According to DFT (r2SCAN), Rb2LiGdF6 [Fm-3m] has an electron occupation of the 4p subshell per rubidium atom of 5.9, a VBM-referenced center of mass of the occupied Rb 4p partial DOS of -7.53 eV, an electron occupation of the 5d subshell per gadolinium atom of 1.1, a VBM-referenced center of mass of the occupied Gd 5d partial DOS of -2.10 eV, an electron occupation of the 4f subshell per gadolinium atom of 7.1 and a VBM-referenced center of mass of the occupied Gd 4f partial DOS of -0.72 eV.
At the DFT (r2SCAN) level, Ba2CaWN4 [Pbca] shows an electron occupation of the 5p subshell per barium atom of 6.0, a VBM-referenced center of mass of the occupied Ba 5p partial DOS of -11.78 eV, an electron occupation of the 5d subshell per tungsten atom of 3.9, a VBM-referenced center of mass of the occupied W 5d partial DOS of -2.90 eV, an electron occupation of the 2p subshell per nitrogen atom of 4.4 and a VBM-referenced center of mass of the occupied N 2p partial DOS of -1.52 eV.
At the DFT (r2SCAN) level, hexagonal La6GaSn2 [P-62m] shows an electron occupation of the 4p subshell per gallium atom of 2.2, a gallium 4p band centre (filled states only, Fermi level at zero) of -1.10 eV, an electron occupation of the 5s subshell per tin atom of 1.4, a tin 5s band centre (filled states only, Fermi level at zero) of -6.88 eV, an electron occupation of the 5p subshell per tin atom of 3.0 and a tin 5p band centre (filled states only, Fermi level at zero) of -1.55 eV.
At the DFT (r2SCAN) level, monoclinic Rh4IrPt3 [C2/m] shows an electron occupation of the 4d subshell per rhodium atom of 8.2, a rhodium 4d band centre (filled states only, Fermi level at zero) of -2.98 eV, an electron occupation of the 5d subshell per iridium atom of 7.8, an iridium 5d band centre (filled states only, Fermi level at zero) of -3.67 eV, an electron occupation of the 5d subshell per platinum atom of 8.8 and a platinum 5d band centre (filled states only, Fermi level at zero) of -3.98 eV.
At the r²SCAN+rVV10 level, monoclinic BaAgAsSe3 [C2/m] shows an electron occupation of the 4d subshell per silver atom of 9.8, a VBM-referenced center of mass of the occupied Ag 4d partial DOS of -3.57 eV, an electron occupation of the 5p subshell per barium atom of 6.0, a VBM-referenced center of mass of the occupied Ba 5p partial DOS of -13.25 eV, an electron occupation of the 4s subshell per arsenic atom of 1.8 and a VBM-referenced center of mass of the occupied As 4s partial DOS of -11.00 eV.
At the r²SCAN+rVV10 level, monoclinic Cs2Sc2US6 [C2/m] shows an electron occupation of the 5p subshell per cesium atom of 6.0, a VBM-referenced center of mass of the occupied Cs 5p partial DOS of -9.15 eV, an electron occupation of the 3d subshell per scandium atom of 1.6, an electron occupation of the 6d subshell per uranium atom of 2.4, an electron occupation of the 5f subshell per uranium atom of 2.9 and a VBM-referenced center of mass of the occupied U 5f partial DOS of -0.75 eV.
At the DFT (r2SCAN) level, orthorhombic Zr2Ni2Cu [Immm] shows an electron occupation of the 4d subshell per zirconium atom of 3.2, a zirconium 4d band centre (filled states only, Fermi level at zero) of -2.27 eV, an electron occupation of the 3d subshell per nickel atom of 8.8, a nickel 3d band centre (filled states only, Fermi level at zero) of -2.41 eV, an electron occupation of the 3d subshell per copper atom of 9.7 and a copper 3d band centre (filled states only, Fermi level at zero) of -3.27 eV.
At the DFT (r2SCAN) level, Pd3Bi2As2 [P21/c] shows an electron occupation of the 4d subshell per palladium atom of 9.2, a palladium 4d band centre (filled states only, Fermi level at zero) of -3.67 eV, an electron occupation of the 6s subshell per bismuth atom of 1.9, a bismuth 6s band centre (filled states only, Fermi level at zero) of -11.00 eV, an electron occupation of the 6p subshell per bismuth atom of 3.0 and a bismuth 6p band centre (filled states only, Fermi level at zero) of -3.18 eV.
At the DFT (r2SCAN) level, tetragonal ScCo2SiB [I4mm] shows an electron occupation of the 2p subshell per boron atom of 2.8 and a boron 2p band centre (filled states only, Fermi level at zero) of -3.68 eV.
At the r²SCAN+U level, rhombohedral CaMnIn4O8 [R3m] shows an electron occupation of the 2p subshell per oxygen atom of 5.0 and an oxygen 2p band centre (filled states only, Fermi level at zero) of -3.57 eV.
At the DFT (r2SCAN) level, tetragonal Zr4CoSi [P4/mcc] shows an electron occupation of the 4d subshell per zirconium atom of 3.1, a zirconium 4d band centre (filled states only, Fermi level at zero) of -1.55 eV, an electron occupation of the 3d subshell per cobalt atom of 7.9, a cobalt 3d band centre (filled states only, Fermi level at zero) of -1.87 eV, an electron occupation of the 3p subshell per silicon atom of 3.0 and a silicon 3p band centre (filled states only, Fermi level at zero) of -2.87 eV.
At the r²SCAN+rVV10 level, rhombohedral K4La3NpTe8 [R-3m] shows an electron occupation of the 5f subshell per neptunium atom of 4.2, a VBM-referenced center of mass of the occupied Np 5f partial DOS of -0.56 eV, an electron occupation of the 5s subshell per tellurium atom of 1.7, a VBM-referenced center of mass of the occupied Te 5s partial DOS of -10.24 eV, an electron occupation of the 5p subshell per tellurium atom of 4.8 and a VBM-referenced center of mass of the occupied Te 5p partial DOS of -1.85 eV.
According to DFT (r2SCAN), monoclinic Sc2Hf4Ga3N3 [C2/c] has an electron occupation of the 3d subshell per scandium atom of 1.7, a scandium 3d band centre (filled states only, Fermi level at zero) of -2.54 eV, an electron occupation of the 5d subshell per hafnium atom of 2.7, a hafnium 5d band centre (filled states only, Fermi level at zero) of -3.09 eV, an electron occupation of the 4s subshell per gallium atom of 1.2 and a gallium 4s band centre (filled states only, Fermi level at zero) of -6.24 eV.
At the DFT (r2SCAN) level, orthorhombic Ta3Ni4Si4 [Immm] shows an electron occupation of the 5d subshell per tantalum atom of 4.2, a tantalum 5d band centre (filled states only, Fermi level at zero) of -3.22 eV, an electron occupation of the 3d subshell per nickel atom of 8.9, a nickel 3d band centre (filled states only, Fermi level at zero) of -2.78 eV, an electron occupation of the 3p subshell per silicon atom of 3.1 and a silicon 3p band centre (filled states only, Fermi level at zero) of -4.61 eV.
According to r²SCAN+U+rVV10, monoclinic CsCdMnCl5 [C2/c] has an electron occupation of the 5p subshell per cesium atom of 6.0, a VBM-referenced center of mass of the occupied Cs 5p partial DOS of -6.05 eV, an electron occupation of the 4d subshell per cadmium atom of 10, a VBM-referenced center of mass of the occupied Cd 4d partial DOS of -6.86 eV, an electron occupation of the 3d subshell per manganese atom of 5.2 and a VBM-referenced center of mass of the occupied Mn 3d partial DOS of -2.34 eV.
At the r²SCAN+rVV10 level, rhombohedral Bi2Po2S [R-3m] shows an electron occupation of the 6s subshell per bismuth atom of 2.0, a VBM-referenced center of mass of the occupied Bi 6s partial DOS of -10.62 eV, an electron occupation of the 6p subshell per bismuth atom of 2.5, an electron occupation of the 6p subshell per polonium atom of 4.2, a VBM-referenced center of mass of the occupied Po 6p partial DOS of -2.17 eV and an electron occupation of the 3p subshell per sulfur atom of 4.7.
According to DFT (r2SCAN), monoclinic LaPtGe3 [P2/m] has an electron occupation of the 5d subshell per lanthanum atom of 2.2, a lanthanum 5d band centre (filled states only, Fermi level at zero) of -2.69 eV, an electron occupation of the 4f subshell per lanthanum atom of 0.2, a lanthanum 4f band centre (filled states only, Fermi level at zero) of -1.98 eV, an electron occupation of the 5d subshell per platinum atom of 8.9 and a platinum 5d band centre (filled states only, Fermi level at zero) of -4.07 eV.
According to r²SCAN+U, Ba2TiNbO6 [Fm-3m] has an electron occupation of the 2p subshell per oxygen atom of 5.0 and a VBM-referenced center of mass of the occupied O 2p partial DOS of -5.16 eV.
At the DFT (r2SCAN) level, Ti4Nb4Mo3 [C2/m] shows an electron occupation of the 3d subshell per titanium atom of 2.8, a titanium 3d band centre (filled states only, Fermi level at zero) of -1.37 eV, an electron occupation of the 4d subshell per niobium atom of 4.3, a niobium 4d band centre (filled states only, Fermi level at zero) of -1.85 eV, an electron occupation of the 4d subshell per molybdenum atom of 5.3 and a molybdenum 4d band centre (filled states only, Fermi level at zero) of -1.98 eV.
At the DFT (r2SCAN) level, orthorhombic TiRhIrCu [Pmmm] shows an electron occupation of the 3d subshell per copper atom of 9.6 and a copper 3d band centre (filled states only, Fermi level at zero) of -3.06 eV.
At the r²SCAN+rVV10 level, monoclinic BaAg2SiTe2S2 [C2] shows an electron occupation of the 4d subshell per silver atom of 9.9, a VBM-referenced center of mass of the occupied Ag 4d partial DOS of -4.45 eV, an electron occupation of the 5p subshell per barium atom of 6.0, a VBM-referenced center of mass of the occupied Ba 5p partial DOS of -14.02 eV, an electron occupation of the 3p subshell per silicon atom of 2.3 and an electron occupation of the 5s subshell per tellurium atom of 1.8.
At the r²SCAN+rVV10 level, orthorhombic Tl2AgZnBr5 [Cmc21] shows an electron occupation of the 6s subshell per thallium atom of 1.9, a VBM-referenced center of mass of the occupied Tl 6s partial DOS of -3.89 eV, an electron occupation of the 6p subshell per thallium atom of 0.9, an electron occupation of the 4d subshell per silver atom of 9.9, a VBM-referenced center of mass of the occupied Ag 4d partial DOS of -2.26 eV and an electron occupation of the 3d subshell per zinc atom of 10.
According to DFT (r2SCAN), triclinic Rb2SbO(OH)5 [P-1] has an electron occupation of the 2p subshell per oxygen atom of 5.1, a VBM-referenced center of mass of the occupied O 2p partial DOS of -2.46 eV, an electron occupation of the 1s subshell per hydrogen atom of 0.3 and a VBM-referenced center of mass of the occupied H 1s partial DOS of -5.73 eV.
At the DFT (r2SCAN) level, monoclinic Sr2MgIn2 [C2/m] shows an electron occupation of the 5s subshell per indium atom of 1.5, an indium 5s band centre (filled states only, Fermi level at zero) of -5.26 eV, an electron occupation of the 5p subshell per indium atom of 3.2 and an indium 5p band centre (filled states only, Fermi level at zero) of -1.29 eV.
At the DFT (r2SCAN) level, hexagonal LaPd3Pt2 [P6/mmm] shows an electron occupation of the 5d subshell per platinum atom of 9.0 and a platinum 5d band centre (filled states only, Fermi level at zero) of -2.85 eV.
At the r²SCAN+rVV10 level, triclinic C24H36CoN2O8 [P1] shows an electron occupation of the 2p subshell per nitrogen atom of 3.3, a VBM-referenced center of mass of the occupied N 2p partial DOS of -5.34 eV, an electron occupation of the 1s subshell per hydrogen atom of 0.6, a VBM-referenced center of mass of the occupied H 1s partial DOS of -6.15 eV, an electron occupation of the 3d subshell per cobalt atom of 7.3 and a VBM-referenced center of mass of the occupied Co 3d partial DOS of -1.72 eV.
According to DFT (r2SCAN), hexagonal Zr4InC2Te [P-6m2] has an electron occupation of the 4d subshell per zirconium atom of 2.9, an electron occupation of the 5s subshell per indium atom of 1.2, an indium 5s band centre (filled states only, Fermi level at zero) of -5.16 eV, an electron occupation of the 5p subshell per indium atom of 2.2, an indium 5p band centre (filled states only, Fermi level at zero) of -2.05 eV and an electron occupation of the 2p subshell per carbon atom of 3.3.
At the DFT (r2SCAN) level, trigonal Cs3Cd2SnF9 [P-3m1] shows an electron occupation of the 5p subshell per tin atom of 0.7, a VBM-referenced center of mass of the occupied Sn 5p partial DOS of -5.10 eV, an electron occupation of the 2p subshell per fluorine atom of 5.8 and a VBM-referenced center of mass of the occupied F 2p partial DOS of -3.86 eV.
At the DFT (r2SCAN) level, SrRhCuZn [R3m] shows an electron occupation of the 4d subshell per rhodium atom of 8.9, a rhodium 4d band centre (filled states only, Fermi level at zero) of -2.03 eV, an electron occupation of the 3d subshell per copper atom of 9.8, a copper 3d band centre (filled states only, Fermi level at zero) of -3.04 eV, an electron occupation of the 3d subshell per zinc atom of 10 and a zinc 3d band centre (filled states only, Fermi level at zero) of -7.23 eV.
According to DFT (r2SCAN), Nb6WGa [Pm-3] has an electron occupation of the 4d subshell per niobium atom of 4.2, a niobium 4d band centre (filled states only, Fermi level at zero) of -1.90 eV, an electron occupation of the 5d subshell per tungsten atom of 4.9, a tungsten 5d band centre (filled states only, Fermi level at zero) of -2.01 eV, an electron occupation of the 4s subshell per gallium atom of 1.0 and a gallium 4s band centre (filled states only, Fermi level at zero) of -7.01 eV.
At the r²SCAN+rVV10 level, NaSnSb [P63mc] shows an electron occupation of the 5s subshell per tin atom of 1.6, a tin 5s band centre (filled states only, Fermi level at zero) of -7.28 eV, an electron occupation of the 5p subshell per tin atom of 2.6, a tin 5p band centre (filled states only, Fermi level at zero) of -2.97 eV, an electron occupation of the 5s subshell per antimony atom of 1.7 and an antimony 5s band centre (filled states only, Fermi level at zero) of -9.58 eV.
According to DFT (r2SCAN), RhV3O9 [C2/c] has an electron occupation of the 4d subshell per rhodium atom of 7.0, a VBM-referenced center of mass of the occupied Rh 4d partial DOS of -2.63 eV, an electron occupation of the 3d subshell per vanadium atom of 2.9, a VBM-referenced center of mass of the occupied V 3d partial DOS of -4.61 eV, an electron occupation of the 2p subshell per oxygen atom of 4.7 and a VBM-referenced center of mass of the occupied O 2p partial DOS of -3.80 eV.